Q: What does DFT (r2SCAN) give for In5Sn6 (C2/m)?
A: The C_abs/V of a small sphere in water (400–700 nm) is 6.6 μm²/μm³ and the C_abs/V of a small sphere in water (700–1350 nm) is 1.9 μm²/μm³.

Task: estimate the DFT (r2SCAN) result for SrNbO3 (Cmcm).
Answer: C_abs/V of a small sphere in water (400–700 nm) 19 μm²/μm³ and C_abs/V of a small sphere in water (700–1350 nm) 15 μm²/μm³

Q: What does DFT (r2SCAN) give for ZrPdCuAl (P-3m1)?
A: The C_abs/V of a small sphere in water (400–700 nm) is 12 μm²/μm³ and the C_abs/V of a small sphere in water (700–1350 nm) is 6.6 μm²/μm³.

Task: estimate the DFT (r2SCAN) result for V7Ru (Im-3m).
Answer: C_abs/V of a small sphere in water (400–700 nm) 9.6 μm²/μm³ and C_abs/V of a small sphere in water (700–1350 nm) 4.5 μm²/μm³

Task: estimate the r2SCAN+rVV10 result for C20H20F6O4PS12 (P-1).
Answer: C_abs/V of a small sphere in water (400–700 nm) 2.7 μm²/μm³ and C_abs/V of a small sphere in water (700–1350 nm) 1.6 μm²/μm³

Q: What does DFT (r2SCAN) give for ScZrGa4 (Immm)?
A: The C_abs/V of a small sphere in water (400–700 nm) is 11 μm²/μm³ and the C_abs/V of a small sphere in water (700–1350 nm) is 5.2 μm²/μm³.

Q: What does DFT (r2SCAN) give for ScPdCuAl (F-43m)?
A: The C_abs/V of a small sphere in water (400–700 nm) is 27 μm²/μm³ and the C_abs/V of a small sphere in water (700–1350 nm) is 5.0 μm²/μm³.

Task: estimate the r2SCAN+rVV10 result for YZrTe3 (C2/m).
Answer: C_abs/V of a small sphere in water (400–700 nm) 14 μm²/μm³ and C_abs/V of a small sphere in water (700–1350 nm) 8.1 μm²/μm³